Computed values

[AM05+SOC] CsRb2TaTe4 (space group I-42m) (remark: doubtful: it includes the strain energy of another functional's geometry): heat of formation = -0.73 eV atom⁻¹
[optB88-vdW] Ba6SeSTe4 (space group C2/m) (remark: doubtful): electron effective mass m* = 0.39 m₀
[HSE] AlGaHgS3Se (space group P1): theoretical electronic band gap = 2.61 eV
[GGA-PBEsol] WV (space group R-3m), 4:4 superlattice: intrinsic resistivity at 300 K = 9.0 μΩ-cm
[PBEsol+U] MnBaSO (space group P21/m): largest atomic spin magnetic moment = 4.398 μB
[rev-vdW-DF2] RuLa2Ba (space group R3m): theoretical electronic band gap = 0.00 eV
[TASK] HfWS4 (space group P-6m2): D(E) averaged from about 0.2 eV below to about 0.2 eV above EF = 0.172 states/eV per atom
[PBEsol+DMFT] V2Ta3CN4 (space group P-6m2): theoretical electronic band gap = 0.00 eV
[BEEF-vdW] Zn5Au (space group P-62m): lowest q = 0 optical phonon frequency ν_opt (minus sign if imaginary) = 62.60 cm⁻¹
[SevenNet-0 (machine-learned potential)] ordered PbS0.8Te0.2 (space group I-4m2): heat of formation = -0.40 eV atom⁻¹
[LAK] Al6Cu2Pt3Ru (space group I4mm) (remark: doubtful: it includes the strain energy of another functional's geometry): alloy formation enthalpy from the P4/mmm parent compounds Ru2CuAl3 and Pt2CuAl3 = -18.81 meV per atom
[r²SCAN] ordered Ba2CuAs0.5P0.5 (space group P2/m) (remark: without LO-TO splitting): highest-frequency Γ mode without LO–TO splitting = 196 cm⁻¹